Q: What does RPBE//r2SCAN+rVV10 give for the reaction GeH4 → GeH3* + H* (dissociative adsorption) on Cu(111) clean surface (lateral cell area of 0.88 nm²) (remark: not checked against measurements)?
A: The adsorption energy before reaction (negative if bound) is 0.40 eV and the reaction energy (from the separated reactants to the product) is -0.07 eV.

Q: What does PBEsol on HSE06 geometries give for the (Si(Al) + Ca(Al)) complex in wurtzite AlN (charge +1, spin 1/2, about C1 symmetry, nucleus: Al with 4 N at 1.86 to 1.90 Å, 1.9 Å from the atom with the most spin, the higher in isotropic coupling's size of 2 such) (remark: the isotropic part lacks core polarization)?
A: The isotropic ²⁷Al hyperfine coupling a is -19.9 MHz and the axial ²⁷Al hyperfine coupling b (A∥ = a + 2b) is 0.44 MHz.

Task: estimate the r²SCAN result for a freestanding 1.91 nm thick membrane with (10-10) surface orientation, made of Re (space group P63/mmc) (thickness 16 atomic layers, two Re-terminated surfaces, each cut 0.80 Å above the underlying layer, T = 300 K, I ∥ [1-210]) (remark: not checked against measurements).
Answer: ballistic conductance per width (Fermi level shifted by -0.2 eV) 25.4 G₀/nm, ballistic conductance per width (Fermi level shifted by -0.1 eV) 25.7 G₀/nm, ballistic conductance per width (Fermi level shifted by +0.1 eV) 25.8 G₀/nm and ballistic conductance per width (Fermi level shifted by +0.2 eV) 26.0 G₀/nm

Q: What does RPBE ΔSCF on r2SCAN+rVV10 geometries give for a C atom (bonded to H and 2 C, and to 2 W of the surface) of intact adsorbed Mo(C6H6)2 on clean W(110) surface (surface coverage 0.88 nm⁻²) (remark: its lab check passed, but had no case like this; partly dissociated, with a bond stretched by over 18%)?
A: The core-level C 1s binding energy (from the Fermi level, calibrated to one measured line) is 284.46 eV.

Task: estimate the r2SCAN+rVV10 result for one triplet O2 molecule in amorphous HfO2 (at one cell's bottleneck, in a ring of 4 Hf and 4 O atoms, centred 1.64 Å from the nearest atom of the undisturbed glass, closest contact O to O 2.11 Å) (remark: a learned potential made the glass; bonds of the glass change; the search can miss sites where the gas takes an electron or reacts; for the intact gas, which may also react with the glass; the gas is partly an ion, which semilocal DFT favours; some of the gas's spin passes to the glass; a lower path may be missing).
Answer: length of the hop over the barrier 2.5 Å, largest net move of an atom of the glass in the hop over the barrier 1.7 Å, barrier of that single hop from its shallower side (at coarser settings) 0.49 eV and barrier of that single hop from its deeper side (at coarser settings) 1.15 eV

Task: estimate the PBE0-D3(BJ)//ωB97X-D3(BJ) result for the gas-phase dissociation Cu(nacnac)(NCMe) → Cu(NCMe) + nacnac (NCMe: acetonitrile, nacnac: N,N'-dimethyl-2,4-pentanediiminato) (remark: not checked against measurements).
Answer: bond dissociation energy at 0 K 4.00 eV

Q: What does HSE06 (partly with r2SCAN force constants) + T-matrix and Boltzmann transport give for Se(O) in bixbyite In2O3 (space group Ia-3) (q = +4, Se relaxed off-site to a vacancy–interstitial-like geometry, no electron–phonon scattering, defect density 1e20 cm⁻³) (remark: the same calculation in r2SCAN missed its lab check on dopants that give free carriers; the defect's scattering is probably a little low)?
A: The lattice thermal conductivity at 200 K is 8.49 W/(m K), the lattice thermal conductivity at 400 K is 5.33 W/(m K) and the lattice thermal conductivity at 600 K is 4.16 W/(m K).

Task: estimate the HSE06 on r2SCAN geometries result for an O atom (bonded to 3 In; 2.17 Å from the defect) at interstitial H (charge +1; as a hydroxyl; nearest metals Zn at 2.4 Å, In at 2.7 Å, In at 2.8 Å, In at 3.0 Å and In at 3.5 Å) in amorphous In-Zn oxide (In:Zn = 5:1) (remark: such values missed their lab check; a learned potential made the glass).
Answer: quadrupole coupling C_Q of ¹⁷O 5.23 MHz

Task: estimate the HSE06-D3(BJ)//r2SCAN+rVV10 with a ωB97M-V cluster correction result for the etch step (*Ge)2(*GeBr)GeBr + H2O(g) → (*Ge)2GeBr(OH) + *GeHBr (H2O breaking the Ge-Ge dimer bond) on germanium (100) surface in the 2×1 reconstruction with one bromine atom at each end of every dimer (1.28 nm² slab model) (remark: r2SCAN+rVV10 missed its lab check on barriers).
Answer: activation barrier (from the adsorbed state) 1.88 eV, transition-state energy (relative to the separated reactants) 1.42 eV, reverse barrier 0.43 eV and overall barrier (largest rise from any state to a later one) 1.88 eV

Task: estimate the r2SCAN+rVV10//rev-vdW-DF2 result for the elementary step CH3C(CH3)NCHCHN* + * → CH3C(CH2)NCHCHN* + H* on NiAl(100) with Al termination (remark: not checked against measurements).
Answer: reaction energy (each species adsorbed separately) -0.48 eV

Q: What does harmonic transition-state theory on RPBE//rev-vdW-DF2 give for the reaction CCCC* → 2 C2* on Sc/Si-terminated ScSi(010) (axes c < a < b)?
A: The log10 of the forward rate constant in s⁻¹ (200 °C) is 1.7, the log10 of the forward rate constant in s⁻¹ (300 °C) is 3.5, the log10 of the forward rate constant in s⁻¹ (400 °C) is 4.8 and the log10 of the backward rate constant in s⁻¹ (300 °C, per site at unit coverages) is 2.4.

Q: What does HSE06 (partly with r2SCAN force constants) + T-matrix give for Na(Si) in beta-Si3N4 (defect charge of -3) (remark: not checked against measurements; the defect's scattering is probably a little low; a charged defect's resonance can depend on the cell's size; this method makes the pure crystal's conductivity far too high)?
A: The lowest resonant phonon-scattering frequency (sharp or broad, from the scattering phase shifts) is 4.0 THz.

Task: estimate the HSE06 ΔSCF on r2SCAN geometries result for the (Si(Ga) + Mg(Ga)) complex in zinc-blende GaAs (charge 0, atom: Si with 4 As at 2.35 to 2.40 Å, part of the defect) (remark: such values missed their lab check; one k-point can split like atoms by about 0.3 eV; the frozen core may make Si's shifts 10 to 20% too large).
Answer: core-level Si 2p binding-energy shift (relative to Si on Ga's site at charge +1) -0.27 eV

Task: estimate the rev-vdW-DF2 result for the reaction Ir(MeCp)(cod)* + O* → Ir(MeCp)* + cyclo[CH(O)CH2CH2CHCHCH2CH2CH]* on Ir(111) precovered with 5.0 O per nm² (1.61 nm² cell, cod: 1,5-cyclooctadiene) (remark: this method missed its lab check on clean surfaces' barriers; the clean surface's value is doubtful; DFT didn't follow the whole path; the clean surface's cell may differ in width).
Answer: energy of the transition state less that on the clean surface, both relative to the gas 0.57 eV

Q: What does LAK on r2SCAN geometries give for an O atom (bonded to 3 In and 1 Zn; 3.60 Å from the defect) at an O vacancy holding one H (charge +1; as H on metal; the missing O was bonded to 3 In and 1 Zn; nearest metals In at 2.0 Å, In at 2.3 Å, Zn at 2.6 Å, In at 2.7 Å and In at 3.6 Å) in amorphous In-Zn mixed oxide with a molar In-to-Zn ratio of 1:3 (remark: such values missed their lab check; a learned potential made the glass)?
A: The quadrupole coupling C_Q of ¹⁷O is -1.77 MHz.

Task: estimate the harmonic transition-state theory on optB88-vdW//rev-vdW-DF2 result for the reaction MoHCp(CO)3* → MoH(CO)3* + (Cp)* on Mo(110) precovered with 11.4 O per nm² (lateral cell area: 1.75 nm²) (remark: the same calculation in rev-vdW-DF2 missed its lab check on clean surfaces' barriers; a bond is so stretched that an adsorbate may be little more than its pieces; it may split as it lands; the layer has a lower arrangement that the search missed; the barrier may be far too high, as the path may not begin at the reactant's lowest pose; the layer rearranges into a higher form than its reference, and a lower one may exist; DFT didn't follow the whole path; may be too fast, as any rise to the separated fragments isn't counted).
Answer: log10 of the forward rate constant in s⁻¹ (200 °C) -29.7, log10 of the forward rate constant in s⁻¹ (300 °C) -22.2 and log10 of the forward rate constant in s⁻¹ (400 °C) -16.9

Q: What does PBEsol on HSE06 geometries give for the (Ga(Hf) + C(O)) complex in ordered Hf0.5Zr0.5O2 (space group Pc) (polar orthorhombic phase, Hf and Zr in alternate (001) planes, charge 0, spin 1/2, on the O site with 2 Hf and 1 Zr at a mean 2.11 Å, about C1 symmetry, nucleus: Ga with 3 O at 1.83 to 1.97 Å and 1 C at 1.90 Å, part of the defect, 1.9 Å from the atom with the most spin) (remark: this charge is never the stable one)?
A: The quadrupole coupling eQVzz/h of ⁶⁹Ga is -69.8 MHz and the net spin on the atom (in its Voronoi cell) is 0.012 electrons.

Q: What does harmonic transition-state theory on RPBE//rev-vdW-DF2 give for the reaction CHNH* → CH* + NH* on Al-terminated D023-ZrAl3(110)?
A: The log10 of the forward rate constant in s⁻¹ (200 °C) is 5.4, the log10 of the forward rate constant in s⁻¹ (300 °C) is 6.8, the log10 of the forward rate constant in s⁻¹ (400 °C) is 7.8 and the log10 of the backward rate constant in s⁻¹ (300 °C, per site at unit coverages) is -2.1.

Q: What does r2SCAN+rVV10 give for the P21/c monoclinic phase of HfO2 with N dopants at 3.12% of anion sites and charge-neutralizing O vacancies at 1.56% of sites (epitaxially constrained to the polar phase's -2% biaxially strained (111) plane, in its own most stable orientation, Hf32O61N2 cell) (remark: the monoclinic phase is strongly distorted)?
A: The mean bond length of O is 2.114 Å.

Q: What does harmonic transition-state theory on rev-vdW-DF2 give for CoH(PF3)2* → Co(PF3)2* + H* on Co/Si-terminated CoSi2(110) (remark: this method missed its lab check on barriers)?
A: The log10 of the forward rate constant in s⁻¹ (200 °C) is 9.8, the log10 of the forward rate constant in s⁻¹ (300 °C) is 10.4, the log10 of the forward rate constant in s⁻¹ (400 °C) is 10.9 and the log10 of the backward rate constant in s⁻¹ (300 °C, per site at unit coverages) is 11.2.

Q: What does r2SCAN on r2SCAN+rVV10 geometries give for an I atom (in H2ISi; bonded to Si) of reacted SiH2I2 (split into H2ISi (on N) and I (with no bond to the surface)) on Si(100)-(2×1):H,NH2 with one of each on every dimer and all NH2 along the same edge of the row (surface coverage 0.85 nm⁻²) (remark: other products may be lower)?
A: The Bader charge of I (ground state) is -0.57 e, the Bader charge of I (with the core hole, counting its charge) is 0.11 e and the adsorbate's gain of Bader electrons with the core hole (which overstates the charge transfer) is 0.16.

Task: estimate the LAK on r2SCAN geometries result for a Zn atom (bonded to 4 O at 1.96 to 2.16 Å) in amorphous In-Zn mixed oxide with a molar In-to-Zn ratio of 1:5 (melt-quench model no. 6, without defects) (remark: such values missed their lab check; a learned potential made the glass).
Answer: quadrupole coupling C_Q of ⁶⁷Zn -24.3 MHz

Q: What does r²SCAN give for Fe(i) in alpha-Al2O3 (most favourable atomic arrangement for each defect charge) (remark: the supercell may bias an open shell's anisotropy; not checked against measurements)?
A: The slope of the formation energy with tensile biaxial strain in the (001) plane (charge +3, Fermi level at the valence band top) is 70 meV/% and the slope of the formation energy with tensile strain under uniaxial stress along [100] (charge +3, Fermi level at the valence band top) is 25 meV/%.

Q: What does r²SCAN give for La on Ca's site next to O on F's site in CaF2 (space group Fm-3m) (charge 0, C3v symmetry, local vibrational mode: the only one, mainly a stretch of La-O)?
A: The harmonic wavenumber is 550 cm-1 and the harmonic wavenumber (¹⁸O in place of ¹⁶O at the defect's O) is 526 cm-1.

Q: What does PBEsol ΔSCF on r2SCAN+rVV10 geometries give for a Cl atom (bonded to Ti, and to Ti of the surface; one of 3 alike) of intact adsorbed TiCl4 on clean anatase TiO2(101) (surface coverage 0.86 nm⁻²) (remark: not checked against measurements)?
A: The core-level Cl 2p3/2 binding-energy shift (relative to Cl bonded to Ti in gaseous TiCl4) is -2.31 eV.

Q: What does r²SCAN give for vacancy-assisted diffusion of substitutional N on As sites in zinc-blende AlAs (path: the lowest for long-range travel, charge -1) (remark: not checked against measurements)?
A: The lowest principal value of the saddle's elastic dipole less the ground state's orientation average (positive if it expands the crystal) is -11.1 eV, the middle principal value of the saddle's elastic dipole less the ground state's orientation average (positive if it expands the crystal) is -0.9 eV and the highest principal value of the saddle's elastic dipole less the ground state's orientation average (positive if it expands the crystal) is 13.3 eV.

Task: estimate the r²SCAN result for an O atom (bonded to 1 In, 1 Ga and 1 Zn; 3.50 Å from the defect) at an O vacancy holding one H (charge -1; as H on metal; the missing O was bonded to 2 In and 2 Zn; nearest metals Zn at 1.7 Å, Zn at 1.9 Å, In at 2.4 Å, Zn at 2.5 Å and Ga at 3.2 Å) in a-InGaZnO (In:Ga:Zn = 3:1:1) (remark: not checked against measurements; a learned potential made the glass; it may ionize in a larger cell; metals trap two of the electrons, and in HSE06 such forms are almost never as stable as charge +1; includes a lasting rearrangement of the glass; without the cell's charged background, about 0.2 eV higher per unit of positive charge; with the core hole its sign may differ).
Answer: initial-state O 1s binding-energy shift (relative to its element's mean in the defect-free film) -0.39 eV and initial-state O 1s binding-energy shift (relative to the same atom without the defect) -0.52 eV

Q: What does r²SCAN give for La2O3 (space group P-3m1) (A-type structure, pulled in tension along [2-1-10], other stress components fully relaxed)?
A: The true tensile stress (at 1% tensile strain) is 0.86 GPa, the true tensile stress (at 2.5% tensile strain) is 2.16 GPa and the true tensile stress (at 5% tensile strain) is 4.18 GPa.

Task: estimate the DD-RSH-CAM result for As(Mg) in ordered Mg0.25Zn0.75Se (space group P-43m) (ordered alloy).
Answer: emission width at 300 K (hole capture at charge 0) 0.54 eV

Task: estimate the PBEsol on r2SCAN geometries result for Sb on C's site in Ta2C (space group P-3m1) (rich limits set by the pure elements or spontaneous vacancies, ignoring other compounds) (remark: not checked against measurements).
Answer: solution energy (Ta-rich, Sb from bulk Sb) 6.62 eV and solution energy (C-rich, Sb from bulk Sb) 8.62 eV

Q: What does HSE06 give for the (Sn(Ga) + Fe(Ga)) complex in monoclinic Ga2O3 (charge +1, spin 5/2, on the Ga site with 6 O at a mean 2.00 Å and the Ga site with 6 O at a mean 2.00 Å, about C1 symmetry, nucleus: Ga with 4 O at 1.83 to 1.86 Å, 3.26 Å from the atom with the most spin)?
A: The quadrupole coupling eQVzz/h of ⁶⁹Ga is 14.2 MHz, the field-gradient asymmetry η is 0.52, the net spin on the atom (in its Voronoi cell) is 0.006 electrons, the net s spin on the atom (in its PAW sphere) is 0.001 electrons, the net p spin on the atom (in its PAW sphere) is 0.003 electrons and the net d spin on the atom (in its PAW sphere) is 0.003 electrons.

Q: What does ωB97X-D3(BJ) give for gaseous WO(OH)4?
A: The dipole moment is 3.22 D.